First-principles data

Calculations on HfCl3 (space group P63/mcm) with RPBE//rev-vdW-DF2 (remark: not checked against measurements; has imaginary modes; open d shells are described poorly without a U) yield a heat of formation at 298 K from solid hafnium and Cl2 gas at 1 bar, with harmonic phonons of -1.591 eV atom⁻¹. With RPBE//rev-vdW-DF2, we obtain for Mo3B2 (space group P4/mbm) (remark: not checked against measurements) a ΔH_f(298 K), harmonic approximation of -0.396 eV atom⁻¹. With optB88-vdW//rev-vdW-DF2, we obtain for cubic tetranickel nitride (remark: not checked against measurements) a heat of formation at 298 K from solid nickel and N2 gas at 1 bar, with harmonic phonons of 0.054 eV atom⁻¹. With rev-vdW-DF2, we obtain for VO3 (space group C2/m) (remark: not checked against measurements; has imaginary modes; open d shells are described poorly without a U) a heat of formation at 298 K from solid vanadium and O2 gas at 1 bar, with harmonic phonons of -2.050 eV atom⁻¹. With RPBE//rev-vdW-DF2, we obtain for vanadium pentachloride (space group P-1) (remark: not checked against measurements; has imaginary modes) a heat of formation at 298 K from solid vanadium and Cl2 gas at 1 bar, with harmonic phonons of -0.879 eV atom⁻¹. With RPBE//rev-vdW-DF2, we obtain for Zr2Al3 (space group Fdd2) a ΔH_f(298 K), harmonic approximation of -0.515 eV atom⁻¹. Calculations on cobalt diphosphide (space group P2_1/c) with r²SCAN+rVV10//rev-vdW-DF2 (remark: not checked against measurements) yield a Δ_fH at T = 298 K, harmonic, referenced to Co(s) + black P of -0.546 eV atom⁻¹. Calculations on Pd2B (space group Pnnm) with optB88-vdW//rev-vdW-DF2 (remark: not checked against measurements; counts from a falsely ferromagnetic state of an element) yield a ΔH_f(298 K), harmonic approximation of -0.250 eV atom⁻¹. With r²SCAN+rVV10//rev-vdW-DF2, we obtain for τ-Ni23B6 (remark: not checked against measurements) a ΔH_f(298 K), harmonic approximation of -0.177 eV atom⁻¹. Calculations on zirconium fluoride (space group P2_1/c) with r²SCAN+rVV10//rev-vdW-DF2 (remark: not checked against measurements) yield a heat of formation at 298 K from solid zirconium and F2 gas at 1 bar, with harmonic phonons of -4.082 eV atom⁻¹. With rev-vdW-DF2, we obtain for V4Al23 (space group P63/mmc) a ΔH_f(298 K), harmonic approximation of -0.168 eV atom⁻¹. With optB88-vdW//rev-vdW-DF2, we obtain for Pd2Zn (space group Pnma) (remark: not checked against measurements; counts from a falsely ferromagnetic state of an element) a ΔH_f(298 K), harmonic approximation of -0.459 eV atom⁻¹. Calculations on palladium(II) fluoride (space group Pbca) with RPBE//rev-vdW-DF2 (remark: not checked against measurements; counts from a falsely ferromagnetic state of an element; open d shells are described poorly without a U) yield a heat of formation at 298 K from solid palladium and F2 gas at 1 bar, with harmonic phonons of -1.000 eV atom⁻¹. Calculations on Nb3I8 (space group R-3m) with optB88-vdW//rev-vdW-DF2 (remark: not checked against measurements; open d shells are described poorly without a U) yield a heat of formation at 298 K from solid niobium and I2 gas at 1 bar, with harmonic phonons of -0.878 eV atom⁻¹. With optB88-vdW//rev-vdW-DF2, we obtain for Cu5Zn8 (space group I-43m) (remark: not checked against measurements) a ΔH_f(298 K), harmonic approximation of -0.095 eV atom⁻¹. Calculations on cobalt iodide (space group C2/m) with r²SCAN+rVV10//rev-vdW-DF2 (remark: not checked against measurements; open d shells are described poorly without a U) yield a heat of formation at 298 K from solid cobalt and I2 gas at 1 bar, with harmonic phonons of -0.461 eV atom⁻¹. With RPBE//rev-vdW-DF2, we obtain for β-PdZn (space group P4/mmm) (remark: not checked against measurements; counts from a falsely ferromagnetic state of an element) a ΔH_f(298 K), harmonic approximation of -0.552 eV atom⁻¹. Calculations on Ti8C5 (space group R-3m) with RPBE//rev-vdW-DF2 (remark: not checked against measurements) yield a ΔH_f(298 K), harmonic approximation of -0.744 eV atom⁻¹. With rev-vdW-DF2, we obtain for aluminium chloride (space group C2/m) (remark: not checked against measurements) a heat of formation at 298 K from solid aluminum and Cl2 gas at 1 bar, with harmonic phonons of -1.694 eV atom⁻¹. Calculations on NbZn16 (space group Cmcm) with rev-vdW-DF2 (remark: not checked against measurements) yield a ΔH_f(298 K), harmonic approximation of -0.035 eV atom⁻¹. With RPBE//rev-vdW-DF2, we obtain for CsCl-type ZrZn (remark: not checked against measurements) a ΔH_f(298 K), harmonic approximation of -0.272 eV atom⁻¹. Calculations on corundum (aluminum oxide) with r²SCAN+rVV10//rev-vdW-DF2 (remark: not checked against measurements) yield a heat of formation at 298 K from solid aluminum and O2 gas at 1 bar, with harmonic phonons of -3.347 eV atom⁻¹. With optB88-vdW//rev-vdW-DF2, we obtain for tantalum dioxide (space group I4_1/a) (remark: not checked against measurements) a heat of formation at 298 K from solid tantalum and O2 gas at 1 bar, with harmonic phonons of -2.850 eV atom⁻¹. Calculations on Ta2Si (space group I4/mcm) with optB88-vdW//rev-vdW-DF2 yield a ΔH_f(298 K), harmonic approximation of -0.455 eV atom⁻¹.